Calculated properties

monoclinic ZrO2, nitrogen–titanium defect pair (N_O–Ti_Zr), charge 0, spin 1/2, on the O site with 3 Zr at a mean 2.09 Å, about C1 symmetry, nucleus: N with 1 Ti at 1.96 Å and 2 Zr at 2.18 to 2.24 Å, part of the defect and with the most spin
functional: DD-PBE0 on HSE06 geometries
remark: this charge is never the stable one
isotropic ¹⁴N hyperfine coupling a: 17.4 MHz
axial ¹⁴N hyperfine coupling b (A∥ = a + 2b): 35.9 MHz
quadrupole coupling eQVzz/h of ¹⁴N: 6.01 MHz
net spin on the atom (in its Voronoi cell): 0.846 electrons

the gas-phase protolysis Ti(N(CH3)2)2Cl2 + N2H4 → Ti(N(CH3)2)2(NH2NH)Cl + HCl
functional: PBE0-D3(BJ) on a saddle from the learned potential OrbMol-v2
remark: not checked against measurements; DFT didn't confirm this saddle
transition-state electronic energy relative to the separated reactants (singlet path, step 2 of 2): 19.2 kJ/mol

gaseous Sn(hmds)(OH), name: (bis(trimethylsilyl)amido)(hydroxo)tin
functional: ωB97M-V//ωB97X-D3(BJ)
N 2p share of the orbital emptied by vertical ionization: 53 %
C 2p share of the orbital emptied by vertical ionization: 18 %
Sn 5p share of the orbital emptied by vertical ionization: 7 %
Sn 5s share of the orbital emptied by vertical ionization: 7 %
O 2p share of the orbital emptied by vertical ionization: 6 %
root-mean-square radius of the orbital emptied by vertical ionization: 2.2 Å

Sn_4 cluster on TiN(111) with F at 100% of the next-layer N sites, lowest form found, unreacted with the surface
functional: r²SCAN+rVV10
remark: this method missed its lab check; an idealized termination
binding energy per atom against free atoms (positive if bound): 2.44 eV
energy to split into adsorbed clusters of 2 and 2 atoms: 3.98 eV

Si(100)-(2×1), with one H on each dimer atom, band of the C-N stretch of N bonded to C and Mo (mixed with the rock of CH3 bonded to C; skeletal bend at C bonded to three C and N; the 2nd highest in wavenumber of 3 such; one mode per cell) at the reacting site after the step Si-H* + Mo(NtBu)2(NMe2)2 → Si-Mo(NtBu)2(NMe2)* + HNMe2, 1.2 nm² cell
functional: DFT-PBEsol
remark: the product may have lower forms
harmonic wavenumber: 1189 cm-1

first intermediate in the aqueous cleavage of the Ga-O bond of Ga(OH)2(H2O)-OSi(OH)3 (a cluster model of a silicate of Ga) by HF, 3 further explicit waters, etchant at 1 mol/L, a path on which the metal first binds the new group; at this point: with the bond whole and a new group other than water on the metal
functional: ωB97M-V/SMD//B3LYP-D4
Ga-O Wiberg bond order (bond to the leaving group): 0.65
intrinsic atomic orbital charge on the central Ga: 1.44 e
intrinsic atomic orbital charge on the leaving O: -1.02 e
Ga-F Wiberg bond order (new bond): 0.59

Ga2O3 in the amorphous state, O atom (bonded to 4 Ga; to 3 Ga without the defect; 2.36 Å from the defect) at interstitial H (charge -1; as H on metal; nearest metals Ga at 1.7 Å, Ga at 1.8 Å, Ga at 2.6 Å, Ga at 2.9 Å and Ga at 3.2 Å)
functional: LAK on r²SCAN geometries
remark: such values missed their lab check; a learned potential made the glass; usually not the lowest form at this charge
quadrupole coupling C_Q of ¹⁷O: 4.89 MHz

SH-treated Si dangling bond (N3 back-bonded) near the Si3N4/GaN interface on the polar faces, 1.0 Å into the amorphous Si3N4 from interface 2, the N face, (000-1), of GaN against Si3N4
functional: HISS
remark: one site in one model; a metastable level in HSE06; a lower structure may be missing; the passivant also bonds to other atoms; a nearby site is lower; a lower state of another sort isn't counted; the same calculation in HSE06 missed its lab check
transition level above valence band of GaN (+1/0): 1.01 eV

Al(111) at −1.5% biaxial strain
functional: r²SCAN+rVV10
work function: 4.2 eV

2H-AlN, beryllium–calcium defect pair (Be_Al–Ca_Al), in its lowest form at each charge
functional: DD-r²SCAN
remark: not checked against measurements
relaxation volume (charge -1, Fermi level at the valence band top): 7.5 Å³
relaxation volume (charge -1, Fermi level at the conduction band bottom): 0.5 Å³
slope of the formation energy with tensile biaxial strain in the (001) plane (charge -1, Fermi level at the valence band top): -287 meV/%
slope of the formation energy with tensile strain under uniaxial stress along [100] (charge -1, Fermi level at the valence band top, minimum over orientations): -116 meV/%
slope of the formation energy with tensile strain under uniaxial stress along [100] (charge -1, Fermi level at the valence band top, maximum over orientations): -92 meV/%

hexagonal GaN, iron–beryllium defect pair (Fe_Ga–Be_i), in its lowest form at each charge
functional: DFT-r2SCAN
remark: not checked against measurements
relaxation volume (charge +2, Fermi level at the valence band top): 8.3 Å³
relaxation volume (charge +2, Fermi level at the conduction band bottom): 19.8 Å³
slope of the formation energy with tensile biaxial strain in the (001) plane (charge +2, Fermi level at the valence band top): -167 meV/%
slope of the formation energy with tensile strain under uniaxial stress along [100] (charge +2, Fermi level at the valence band top, minimum over orientations): -61 meV/%
slope of the formation energy with tensile strain under uniaxial stress along [100] (charge +2, Fermi level at the valence band top, maximum over orientations): -47 meV/%

the reaction Si2Cl6* → 2 SiCl3* on Co/Si-terminated CoSi(100) precovered with 13.7 Si per nm², 1.17 nm² cell
functional: RPBE//rev-vdW-DF2
remark: the barrier may be too low, as DFT didn't follow the whole path; DFT didn't follow the whole path
energy of the transition state relative to the gas-phase reactant: 1.14 eV

intermediate of the gas-phase ligand exchange Co(tmeda)Cl2 + AlH(CH3)2 → CoH(tmeda)Cl + Al(CH3)2Cl, quartet, with both the old and the new bonds; tmeda: tetramethylethylenediamine
functional: ωB97X-D3(BJ)
Co-Cl distance (bond that the reaction breaks): 2.47 Å
Co-Cl Mayer bond order (bond that the reaction breaks): 0.39
Al-H distance (bond that the reaction breaks): 1.70 Å
Al-H Mayer bond order (bond that the reaction breaks): 0.52
Co-H distance (bond that the reaction forms): 1.74 Å
Co-H Mayer bond order (bond that the reaction forms): 0.44

near-interface Hf_Ga in an a-HfO2/a-InGa3Zn2O8 stack, 0.7 Å into the amorphous InGa3Zn2O8 from interface 2, at a site bonded to 4 O
functional: TASK
remark: one site in one model; shallow levels aren't counted
stable charge across the gap of amorphous InGa3Zn2O8: 1 e

interstitial Y in amorphous SiOCN containing 11% H, charge +3, Fermi level at mid-gap, mean over cells' lowest sites
functional: HSE06 on r²SCAN geometries
remark: not checked against measurements; the glass is a bond-switching model; the glass settled further in some cells
solution energy (against a free Y atom): -3.01 eV

Ru (No. 194), free-standing 0.68 nm thick (11-20) film, 5 atomic layers, with 5 H atoms/nm² adsorbed in an ordered layer on the top face
functional: DFT-r2SCAN
remark: magnetic here, unlike the bulk, perhaps spuriously
relaxed interlayer spacing (layers 1 and 2 from the top): 1.278 Å
relaxed interlayer spacing (layers 2 and 3 from the top): 1.353 Å
relaxed interlayer spacing (layers 3 and 4 from the top): 1.348 Å

quartz (SiO2) (No. 154), silver on the silicon site, net spin 1 μB at charge 0 and 0 μB at charge -1
functional: HSE06 + one-dimensional multiphonon theory
remark: a lower electronic state was found; from an extrapolated curve; near or past the s-wave limit, so it only shows fast capture; depends on where the coupling is taken; such values missed their lab check badly, and real capture can be far faster
direct multiphonon capture cross-section at 300 K (hole capture at charge -1): 2.9e-14 cm²
direct multiphonon capture cross-section at 150 K (hole capture at charge -1): 3.7e-14 cm²
direct multiphonon capture cross-section at 450 K (hole capture at charge -1): 3.3e-14 cm²
direct multiphonon capture coefficient at 300 K (hole capture at charge -1): 1.6e-07 cm³/s
activation energy of the capture cross-section near 300 K (hole capture at charge -1): 0.00 eV

Sn_2 adsorbed on pristine β-Si3N4(0001), lowest form found, unreacted with the surface
functional: DFT-PBEsol
remark: the same calculation in r2SCAN+rVV10 missed its lab check; the program warned about an electronic state; the surface is metastable, as it has a lower form
binding energy per atom against free atoms (positive if bound): 4.36 eV

zinc-blende ZnSe, phosphorus on the selenium site, net spin 1 μB at charge 0 and 0 μB at charge -1
functional: DD-r²SCAN
remark: from an extrapolated curve; such values missed their lab check
relaxation energy (charge 0, from the geometry of charge -1): 0.23 eV
Huang Rhys factor (charge 0, from the geometry of charge -1): 13

a-In–Ga–Zn–O with cation ratio In:Ga:Zn = 1:1:2, Zn atom (bonded to 5 O; 3.22 Å from the defect) at an O vacancy holding one H (charge +1; as H on metal; the missing O was bonded to 2 Ga and 1 Zn; nearest metals Ga at 1.8 Å, Zn at 2.2 Å, Ga at 2.9 Å, Zn at 3.1 Å and Zn at 3.2 Å)
functional: DFT-r2SCAN
remark: not checked against measurements; a learned potential made the glass; includes a lasting rearrangement of the glass; without the cell's charged background, about 0.2 eV higher per unit of positive charge; with the core hole its sign may differ
initial-state Zn 1s binding-energy shift (relative to its element's mean in the defect-free film): 0.00 eV
initial-state Zn 1s binding-energy shift (relative to the same atom without the defect): 0.34 eV

the reaction cyclo[CH(SiCl2)CHCHCHCH]* → cyclo[CH(SiCl)CHCHCHCH]* + Cl* on Si/Ti-terminated Ti5Si3(0001)
functional: harmonic transition-state theory on rev-vdW-DF2
remark: this method missed its lab check on barriers; the program warned about an electronic state; the path may rise further; only an estimate, as no saddle converged
log10 of the backward rate constant in s⁻¹ (300 °C, per site at unit coverages): 4.0

the transition state of the gas-phase silylation CuI + SiHCl3 → Cu(SiCl3) + HI, singlet path
functional: ωB97X-D3(BJ)
magnitude of the imaginary frequency: 839 cm-1
Cu-H distance (additional bond between the two reactants): 1.46 Å
Cu-H Mayer bond order (additional bond between the two reactants): 0.59
total Hirshfeld charge on the first reactant's atoms: 0.19 e

Ti2AlC (P63/mmc), Ir migration by the vacancy mechanism, on Al's site, paired with a vacancy of Al
functional: optB86b-vdW on r²SCAN geometries
remark: not checked against measurements; activation energies built on it missed their lab check
migration barrier (within the (001) plane): 0.89 eV
top of the highest hop in which the guest moves (above the lowest guest-vacancy pair): 0.41 eV

atomic Si adsorbed on Si-terminated C54-TiSi2(111) precovered with 8.8 Si per nm², 1.82 nm² cell
functional: rev-vdW-DF2
remark: this method missed its lab check on clean surfaces; the search may have missed a lower arrangement of the layer
formation energy (against SiH4(g) and H2(g)): -0.15 eV

a bilayer of α-In2Se3-type In2Te3 (fourfold side down) in AbBcA BcCaB stacking, sites lettered from the bottom, anions in capitals
functional: HSE06 on r²SCAN+rVV10 geometries
remark: not checked against measurements; a layer's own planes slip at some shifts, so it may keep its form only by symmetry
valence band maximum relative to the vacuum above (at 0.29 of the way from Γ to M): -5.967 eV
share of the valence band maximum on layer 1 from the bottom: 0.00 %
share of the valence band maximum on layer 2 from the bottom: 100 %
conduction band minimum relative to the vacuum above (at Γ): -5.611 eV
share of the conduction band minimum on layer 1 from the bottom: 90 %
share of the conduction band minimum on layer 2 from the bottom: 10 %

FeSi-type RuSi (No. 198), interstitial manganese
functional: DFT-HSE06
distance from the Mn atom to its nearest neighbour, Si (charge +2): 2.16 Å
distance from the Mn atom to its nearest neighbour, Si (charge +1): 2.11 Å
distance from the Mn atom to its nearest neighbour, Si (charge 0): 2.12 Å
distance from the Mn atom to its nearest neighbour, Si (charge -1): 2.09 Å

WSe2, recoiling W atom, 2H polytype, bonded to 6 Se, 150-atom cell at 0 K, at r2SCAN+rVV10's lattice, kicked about 3° off [10-10], 65° from pointing at a bonded neighbour, on a line that passes 1.5 Å from the W atom 2.9 Å ahead, one trajectory after a recoil of 29.7 eV
functional: HSE06 on r²SCAN geometries
remark: not checked against measurements
potential energy over the perfect crystal's (at the trajectory's highest frame): 26.66 eV

amorphous ternary oxide containing indium and gallium in a mole ratio of 2 to 1, O atom (bonded to 3 In and 1 Ga; 3.09 Å from the defect) (the higher in coupling of 2 such) at an O vacancy holding one H (charge +1; as H on metal; the missing O was bonded to 2 In and 1 Ga; nearest metals Ga at 1.9 Å, In at 2.1 Å, In at 2.7 Å, In at 3.3 Å and In at 3.5 Å)
functional: HSE06 on r²SCAN geometries
remark: such values missed their lab check; a learned potential made the glass
quadrupole coupling C_Q of ¹⁷O: 2.68 MHz

alpha-Al2O3 (No. 167), gallium–oxygen defect pair (Ga_Al–O_i), charge +1, spin 1/2, about C1 symmetry, nucleus: Al with 6 O at 1.76 to 1.96 Å, 1.77 Å from the atom with the most spin
functional: r²SCAN on HSE06 geometries
remark: the isotropic part lacks core polarization
isotropic ²⁷Al hyperfine coupling a: -15.8 MHz
axial ²⁷Al hyperfine coupling b (A∥ = a + 2b): 1.52 MHz

bare hexagonal La2O3(0001), O atom (bonded to C, and to La of the surface; accepting an H bond from O) of intact adsorbed acetylacetone (enol), coverage 0.83 per nm²
functional: PBEsol ΔSCF on r²SCAN+rVV10 geometries
remark: its lab check passed, but had no case like this; the substrate's O line converged slowly; at best metastable, as a reacted form is lower; a little less sure, as it converged slowly
core-level O 1s binding-energy shift (relative to the substrate's own line): 2.08 eV

amorphous In2O3, In atom (bonded to 6 O; 3.37 Å from the defect) at an O vacancy (charge +2; the missing O was bonded to 3 In; nearest metals In at 2.2 Å, In at 2.4 Å, In at 2.6 Å, In at 3.0 Å and In at 3.4 Å)
functional: DFT-r2SCAN
remark: such values missed their lab check, which had only other elements; a learned potential made the glass
quadrupole coupling C_Q of ¹¹⁵In: 149 MHz
field-gradient asymmetry η: 0.75

a-In–Ga–Zn–O with cation ratio In:Ga:Zn = 5:1:3, O atom (neighbours In at 2.10 Å (which has 5 O), In at 2.13 Å (6 O), In at 2.17 Å (6 O), In at 2.55 Å (6 O)), defect-free, quenched sample 5, 1 eV broadening, energy scale calibrated to ZnO's measured peak
functional: LAK with a full core hole on r²SCAN geometries
remark: not checked against measurements; a learned potential made the glass
peak cross-section of the O K-edge absorption (1st of 2 peaks): 0.99 Mb
peak cross-section of the O K-edge absorption (2nd of 2 peaks): 0.83 Mb